DFT results

Ta substituting for Ni at the Σ3 (112)[1-10] symmetric tilt grain boundary in CsCl-type NiAl, 2.49 solute atoms per nm²
functional: r²SCAN + Landauer transport
remark: this method missed its lab check on pure metals' clean boundaries; may not be converged
specific resistance added to the clean boundary's: 0.439 fΩ m²
specific resistance: 0.730 fΩ m²
mean electron reflection probability: 43.3 %
Landauer conductance per area: 0.5937 ×10¹⁵ S/m²

periodic bulk crystal of NiCl2 [R-3m], etch reaction NiCl2(s) + 2 pyridine(g) → NiCl2(py)2(g) (py = pyridine)
functional: ωB97M-V//r²SCAN+rVV10
remark: only r2SCAN+rVV10 has a lab check's verdict; a structure isn't fully relaxed; another spin state is close in energy
overall reaction energy per atom removed: -0.04 eV

bare TiN(100) surface versus an amorphous SiO2 surface with 4.1 OH per nm², initial uptake of MoOCl4 after the inhibitor butanal (100 Pa; a full layer wherever it stays), P_prec = 10 Pa
functional: transition-state theory on optB88-vdW//r²SCAN+rVV10 (no better than guessing on published processes)
remark: r2SCAN+rVV10 missed its lab check on sticking probabilities; first steps on ideal surfaces, not a film's selectivity; one patch of a glass that a learned potential made; the limits are for a further step that takes 1 s or no time; the slab has a lower form; this approach missed its lab check on selectivity
lower limit of log10 of the uptake rate on TiN(100) over that on SiO2 (250 °C): -10.6
lower limit of log10 of the uptake rate on TiN(100) over that on SiO2 (400 °C): -11.4
lower limit of log10 of the uptake rate on TiN(100) over that on SiO2 (550 °C): -11.9
upper limit of log10 of the uptake rate on TiN(100) over that on SiO2 (250 °C): 1.1
upper limit of log10 of the uptake rate on TiN(100) over that on SiO2 (400 °C): 1.5
upper limit of log10 of the uptake rate on TiN(100) over that on SiO2 (550 °C): 1.3

elementary step Mo(N(CH3)2)4* → Mo(CH3NCH2)(N(CH3)2)3* + H* on the Si-covered Mo(110) surface (11.4 Si atoms nm⁻²), surface cell area 1.75 nm²
functional: RPBE//rev-vdW-DF2
energy of the transition state relative to the gas-phase reactant: 1.07 eV

free pair of neutral strontium and thallium atoms, most stable electronic state found
functional: scalar-relativistic r²SCAN
highest occupied orbital energy (1.4 Å apart): -2.77 eV
highest occupied orbital energy (1.5 Å apart): -3.34 eV
highest occupied orbital energy (1.6 Å apart): -3.36 eV
highest occupied orbital energy (1.8 Å apart): -3.39 eV
highest occupied orbital energy (2 Å apart): -3.43 eV
highest occupied orbital energy (2.2 Å apart): -3.51 eV

the aqueous cleavage of the Si-O bond of Si(CH3)(OH)2-OSiH3 (a cluster model of a low-k organosilicate) by HF2⁻ with NH4⁺, 3 further explicit waters, etchant at 1 mol/L, its parts already together, associative path
functional: PBE0-D3(BJ)/SMD//B3LYP-D4
remark: this method missed its lab check
Gibbs energy of the reactant complex relative to the separated reactants (25 °C): 12.8 kJ/mol
Gibbs energy of the first transition state relative to the separated reactants (Si-F forms, 25 °C): 70.1 kJ/mol
Gibbs energy of the intermediate relative to the separated reactants (adduct, 25 °C): 50.6 kJ/mol
Gibbs energy of the second transition state relative to the separated reactants (Si-O breaks and H transfer, 25 °C): 64.0 kJ/mol
Gibbs energy of the product complex relative to the separated reactants (25 °C): 3.7 kJ/mol

Si3N4 on the polar faces of Al0.25Ga0.75N, Si atom (bonded to 3 N at 1.71 to 1.74 Å and 1 Si at 2.41 Å; 2.0 Å from the defect's centre; 0.7 Å into the amorphous Si3N4 from the interface at the N face (000-1) of Al0.25Ga0.75N) at an N vacancy (charge -1; 1.4 Å into the amorphous Si3N4 from the interface at the N face (000-1) of Al0.25Ga0.75N) in a stack
functional: HSE06 ΔSCF
remark: atoms' shifts narrowly missed their lab check; one small model of the interface; the frozen core made Si's shifts 12% too large in test molecules
core-level Si 2p binding-energy shift (relative to the same atom without the defect): -1.46 eV

wurtzite GaN with Sr on 25% of the cation sites and Hf on 25% of the cation sites, stress-free, one quasi-random Ga24Sr12Hf12N48 cell, single domain
functional: HSE06
remark: not checked against measurements
elastic constant C11: 194 GPa
elastic constant C12: 113 GPa
elastic constant C13: 94 GPa
elastic constant C33: 165 GPa
elastic constant C44: 58 GPa

In in place of one Al atom 2.3 Å below the Al-terminated θ-CuAl2(001) surface
functional: BEEF-vdW on rescaled rev-vdW-DF2 geometries
remark: the same calculation in rev-vdW-DF2 missed its lab check on pure metals
substitution energy (In taken from gaseous InH3 minus 3/2 H2, Al returned to solid Al): -1.21 eV
segregation energy (from the like site 4.7 Å deep, negative if this site is favored): 0.06 eV

ruthenium aluminide(100) surface [Pm-3m, no. 221], outer planes as cut: Ru/Al/Ru/Al at depths of 0.0/1.5/3.0/4.5 Å
functional: optB88-vdW//rev-vdW-DF2
remark: not checked against measurements
surface energy (at mid-range chemical potentials): 3.78 J/m²

Gd:Hf0.5Zr0.5O2 in the antipolar Pbca phase, 6.25 cation% Gd, with compensating V_O on 1.56% of O sites, coherent with the (111) plane of the polar phase at -3% biaxial strain, in its own most stable orientation, one SQS supercell (Hf15Zr15Gd2O63)
functional: LDA
remark: not checked against measurements
energy relative to the polar Pca21 film: -9.5 meV per formula unit

otherwise hydrogen-terminated Si(001) 2x1 surface, reaction BH3(g) → BH2* + H* (dissociative adsorption) at neighbouring atoms of two dimers in one row (bare Si and bare Si), 2.36 nm² surface cell
functional: r²SCAN+rVV10
remark: not checked against measurements
reaction energy (from the separated reactants to the product): -2.38 eV

a single Ir adatom on Ir(111) with Zr in a quarter of its top layer
functional: transition-state theory on r²SCAN+rVV10
remark: not checked against measurements; functionals disagree on its spin; the added element's arrangement is assumed; the prefactor is assumed, and may be tenfold off
rate per path of exchange with a surface atom (25 °C): 1.7e-09 s⁻¹
rate per path of exchange with a surface atom (100 °C): 2.7e-05 s⁻¹
rate per path of exchange with a surface atom (250 °C): 1.8 s⁻¹
rate per path of exchange with a surface atom (400 °C): 810 s⁻¹

Zr at the Cu(111)/TiN(111) coincidence interface with Ti-terminated TiN, solute on the most compressed Cu site, one per 0.66 nm², 4:3 cell match, 30° rotation, TiN strain -2.4% and -2.4%
functional: r2SCAN
remark: not checked against measurements; an idealized interface, with no sites tried inside the TiN
segregation energy from a substitutional site in bulk Cu (negative if bound): -0.07 eV

layered hexagonal phase of GaN containing calcium at 25% and zirconium at 25% of the cation sites, constrained to stay flat, σ = 0, single SQS configuration, Ga24Ca12Zr12N48
functional: r²SCAN+rVV10
remark: the same calculation in HSE06 missed its lab check
calculated band gap (counting any defect levels): 1.49 eV

alpha-quartz silica, complex of an O vacancy and an O vacancy, charge -1, spin 1/2, about C2 symmetry, nucleus: Si with 3 O at 1.66 to 1.68 Å and 1 Si at 2.53 Å, 2.53 Å from the atom with the most spin, mean of 2 alike
functional: r²SCAN on HSE06 geometries
net spin on the atom (in its Voronoi cell): 0.203 electrons